First-principles data

HfO2 (space group #29), substitutional carbon impurity at the oxygen site next to a substitutional titanium impurity at the hafnium site, charge +1, spin 1/2, on the O site with 3 Hf at a mean 2.10 Å, about C1 symmetry, nucleus: Ti with 6 O at 1.92 to 2.20 Å and 1 C at 1.94 Å, part of the defect, 1.94 Å from the atom with the most spin by DD-PBE0 on HSE06 geometries (remark: transition-metal guests' couplings missed their lab check; this charge is never the stable one; the electron may be partly the host's own; the orbital term is left out, and may be large) -> axial component of the ⁴⁷Ti hyperfine tensor, (A∥ − a_iso)/2 -3.77 MHz
4H-SiC (space group #186), substitutional chlorine impurity at the carbon site next to a substitutional titanium impurity at the silicon site, 4H polytype, charge +1, spin 1, on the quasi-cubic site of C and the quasi-cubic site of Si, about Cs symmetry, nucleus: Ti with 4 C at 1.96 to 2.38 Å, 1 Cl at 2.41 Å and 1 Si at 2.63 Å, part of the defect and with the most spin by HSE06 hybrid DFT (remark: transition-metal guests' couplings missed their lab check; the ground state is unsure; the orbital term is left out, and may be large) -> axial component of the ⁴⁷Ti hyperfine tensor, (A∥ − a_iso)/2 6.19 MHz
monoclinic ZrO2 (space group #14), substitutional carbon impurity at the oxygen site next to a substitutional titanium impurity at the zirconium site, charge +1, spin 1/2, on the O site with 3 Zr at a mean 2.09 Å, about C1 symmetry, nucleus: Ti with 1 C at 1.97 Å and 6 O at 1.98 to 2.28 Å, part of the defect, 1.97 Å from the atom with the most spin by HSE06 hybrid DFT (remark: transition-metal guests' couplings missed their lab check; this charge is never the stable one; the orbital term is left out, and may be large) -> axial component of the ⁴⁷Ti hyperfine tensor, (A∥ − a_iso)/2 2.46 MHz
rutile TiO2, substitutional tantalum impurity at the titanium site, charge 0, spin 1/2, about C2v symmetry, nucleus: Ti with 6 O at 1.86 to 2.03 Å, 2.86 Å from the atom with the most spin, the higher in isotropic coupling's size of 2 such by r²SCAN on HSE06 geometries (remark: hardly checked against measurements for such a metal; the defect's images may have set the spin's place; the orbital term is left out, and may be large; in a test radical the isotropic part was over 25% off the all-electron value) -> axial component of the ⁴⁷Ti hyperfine tensor, (A∥ − a_iso)/2 -1.51 MHz